* tungsten nitride (W2N) (space group I41/amd), randomly distributed substitutional O on N sites, N-site fraction 36%, overall site fraction 12.0/100, no phonons, direction-averaged: LDA + Kubo-Greenwood on PBEsol geometries (remark: not checked against measurements) residual resistivity ρ_0 41.0 μΩ-cm, ρ_res/c (c = defect concentration) 3.4 μΩ cm per % of sites
* molybdenum nitride (Mo2N) (space group I41/amd), randomly distributed substitutional Al on Mo sites, Mo-site fraction 5%, overall site fraction 3.1/100, no phonons, direction-averaged: LDA + Kubo-Greenwood on PBEsol geometries (remark: not checked against measurements; the perfect host distorts too; even the perfect host changes shape in PBEsol, so it may not keep this structure) residual resistivity ρ_0 70.8 μΩ-cm, ρ_res/c (c = defect concentration) 23 μΩ cm per % of sites
* nickel silicide (NiSi) (space group Pnma), Si lattice sites left vacant at random, Si-site fraction 12%, overall site fraction 6.2/100, no phonons, direction-averaged: LDA + Kubo-Greenwood on PBEsol geometries (remark: not checked against measurements; many defects may have changed form on relaxing; a cell changed shape, which a film might not allow) residual resistivity ρ_0 86.3 μΩ-cm, ρ_res/c (c = defect concentration) 14 μΩ cm per % of sites
* Cu-Al compound CuAl2 (space group I4/mcm), randomly distributed substitutional Cu on Al sites, Al-site fraction 18%, overall site fraction 11.9/100, no phonons, direction-averaged: PBEsol + Kubo-Greenwood (remark: not checked against measurements; over 15% unsure, as the sampled cells differ; the lattice partly rebuilt itself on relaxing; a cell changed shape, which a film might not allow) residual resistivity ρ_0 22.5 μΩ-cm, ρ_res/c (c = defect concentration) 1.9 μΩ cm per % of sites
* amorphous phase of Rh35Si65, simulated melt quench, clamped nuclei: LDA + Kubo-Greenwood on PBEsol geometries (remark: the same calculation in r2SCAN missed its lab check on glasses; such Si-rich glasses come out far too low; a learned potential made the glass) residual resistivity ρ_0 268 μΩ-cm
* tantalum nitride (TaN) (space group Fm-3m), randomly distributed substitutional Cl on N sites, N-site fraction 6%, overall site fraction 2.9/100, no phonons, direction-averaged: LDA + Kubo-Greenwood on PBEsol geometries (remark: not checked against measurements; may be somewhat high, as the method gives the perfect crystal a resistivity too; the perfect host distorts too; part may come from the host's own distortion) residual resistivity ρ_0 69.0 μΩ-cm, ρ_res/c (c = defect concentration) 24 μΩ cm per % of sites
* Pt-Al compound PtAl (space group P213), anti-site disordering, long-range order parameter S = 0.75, with 1 fully ordered and 0 fully disordered, static lattice, directionally averaged: r2SCAN + Kubo-Greenwood on PBEsol geometries (remark: not checked against measurements; the host has few or slow carriers, so it may be off severalfold; spin-orbit coupling, which is left out, would probably raise it) residual resistivity ρ_0 151 μΩ-cm
* Ru-Al compound Ru2Al3 (space group I4/mmm), randomly distributed substitutional Al on Ru sites, Ru-site fraction 30%, overall site fraction 12.0/100, no phonons, direction-averaged: LDA + Kubo-Greenwood on PBEsol geometries (remark: not checked against measurements; the true value may be far higher, owing to localization) residual resistivity ρ_0 322 μΩ-cm, ρ_res/c (c = defect concentration) 27 μΩ cm per % of sites
* tantalum nitride (Ta2N) (space group P-3m1), randomly distributed substitutional Mo on Ta sites, Ta-site fraction 5%, overall site fraction 3.0/100, no phonons, direction-averaged: LDA + Kubo-Greenwood on PBEsol geometries (remark: not checked against measurements; the extrapolation to zero broadening is over 20% unsure) residual resistivity ρ_0 13.1 μΩ-cm, ρ_res/c (c = defect concentration) 4.3 μΩ cm per % of sites
* Al (space group Fm-3m), B atoms dispersed at random in the lattice interstices, 5.8 defects per 100 lattice sites, static lattice, directionally averaged: r2SCAN + Kubo-Greenwood on PBEsol geometries (remark: not checked against measurements) residual resistivity ρ_0 15.7 μΩ-cm, ρ_res/c (c = defect concentration) 2.7 μΩ cm per % of sites
* cobalt silicide (CoSi2) (space group Fm-3m), randomly distributed substitutional Si on Co sites, Co-site fraction 17%, overall site fraction 5.8/100, no phonons, direction-averaged: r2SCAN + Kubo-Greenwood on PBEsol geometries (remark: not checked against measurements) residual resistivity ρ_0 68.4 μΩ-cm, ρ_res/c (c = defect concentration) 12 μΩ cm per % of sites
* Pd-Al compound Pd2Al3 (space group P-3m1), anti-site disordering, long-range order parameter S = 0.75, with 1 fully ordered and 0 fully disordered, static lattice, directionally averaged: LDA + Kubo-Greenwood on PBEsol geometries (remark: not checked against measurements) residual resistivity ρ_0 63.8 μΩ-cm
* tantalum carbide (TaC) (space group Fm-3m), randomly distributed substitutional Ru on Ta sites, Ta-site fraction 6%, overall site fraction 2.9/100, no phonons, direction-averaged: LDA + Kubo-Greenwood on PBEsol geometries (remark: not checked against measurements) residual resistivity ρ_0 48.6 μΩ-cm, ρ_res/c (c = defect concentration) 17 μΩ cm per % of sites
* molybdenum silicide (MoSi2) (space group I4/mmm), randomly distributed substitutional P on Si sites, Si-site fraction 18%, overall site fraction 12.2/100, no phonons, direction-averaged: PBEsol + Kubo-Greenwood (remark: not checked against measurements; the extrapolation to zero broadening is over 20% unsure; the host has few or slow carriers, so it may be off severalfold) residual resistivity ρ_0 28.6 μΩ-cm, ρ_res/c (c = defect concentration) 2.4 μΩ cm per % of sites
* Mo (space group Im-3m), N atoms dispersed at random in the lattice interstices, 12.0 defects per 100 lattice sites, static lattice, directionally averaged: r2SCAN + Kubo-Greenwood on PBEsol geometries (remark: not checked against measurements) residual resistivity ρ_0 61.0 μΩ-cm, ρ_res/c (c = defect concentration) 5.1 μΩ cm per % of sites
* tungsten silicide (WSi2) (space group I4/mmm), randomly distributed substitutional W on Si sites, Si-site fraction 5%, overall site fraction 3.2/100, no phonons, direction-averaged: LDA + Kubo-Greenwood on PBEsol geometries (remark: not checked against measurements; the host has few or slow carriers, so it may be off severalfold; spin-orbit coupling, which is left out, would probably raise it) residual resistivity ρ_0 272 μΩ-cm, ρ_res/c (c = defect concentration) 86 μΩ cm per % of sites
* Ti (space group P63/mmc), C atoms dispersed at random in the lattice interstices, 3.1 defects per 100 lattice sites, static lattice, directionally averaged: PBEsol + Kubo-Greenwood (remark: not checked against measurements; the extrapolation to zero broadening is over 20% unsure) residual resistivity ρ_0 45.0 μΩ-cm, ρ_res/c (c = defect concentration) 14 μΩ cm per % of sites
* Al-Zr compound Al3Zr (space group Pm-3m), Al lattice sites left vacant at random, Al-site fraction 8%, overall site fraction 5.8/100, no phonons, direction-averaged: PBEsol + Kubo-Greenwood (remark: not checked against measurements) residual resistivity ρ_0 35.3 μΩ-cm, ρ_res/c (c = defect concentration) 6.1 μΩ cm per % of sites
* amorphous phase of VSi2, simulated melt quench, clamped nuclei: LDA + Kubo-Greenwood on PBEsol geometries (remark: the same calculation in r2SCAN missed its lab check on glasses; such Si-rich glasses come out far too low; not fully relaxed; a learned potential made the glass) residual resistivity ρ_0 198 μΩ-cm
* zirconium silicide (ZrSi2) (space group Cmcm), Zr lattice sites left vacant at random, Zr-site fraction 9%, overall site fraction 2.9/100, no phonons, direction-averaged: PBEsol + Kubo-Greenwood (remark: not checked against measurements) residual resistivity ρ_0 122 μΩ-cm, ρ_res/c (c = defect concentration) 41 μΩ cm per % of sites
* titanium silicide (TiSi2) (space group Fddd), anti-site disordering, long-range order parameter S = 0.74, with 1 fully ordered and 0 fully disordered, static lattice, directionally averaged: r2SCAN + Kubo-Greenwood on PBEsol geometries (remark: not checked against measurements) residual resistivity ρ_0 155 μΩ-cm
* Ir-Al compound IrAl (space group Pm-3m), O atoms dispersed at random in the lattice interstices, 11.8 defects per 100 lattice sites, static lattice, directionally averaged: r2SCAN + Kubo-Greenwood on PBEsol geometries (remark: not checked against measurements; over 15% unsure, as the sampled cells differ; spin-orbit coupling, which is left out, would probably raise it; a cell changed shape, which a film might not allow; not fully relaxed) residual resistivity ρ_0 237 μΩ-cm, ρ_res/c (c = defect concentration) 20 μΩ cm per % of sites
* ruthenium silicide (RuSi) (space group Pm-3m), Si lattice sites left vacant at random, Si-site fraction 12%, overall site fraction 6.1/100, no phonons, direction-averaged: r2SCAN + Kubo-Greenwood on PBEsol geometries (remark: not checked against measurements; over 15% unsure, as the sampled cells differ) residual resistivity ρ_0 37.3 μΩ-cm, ρ_res/c (c = defect concentration) 6.1 μΩ cm per % of sites
* RhAl (space group Pm-3m), randomly placed interstitial O atoms, 2.8 per 100 lattice sites, atoms at rest, averaged over directions: r2SCAN + Kubo-Greenwood on PBEsol geometries (remark: not checked against measurements) residual resistivity ρ_0 75.1 μΩ-cm, ρ_res/c (c = defect concentration) 27 μΩ cm per % of sites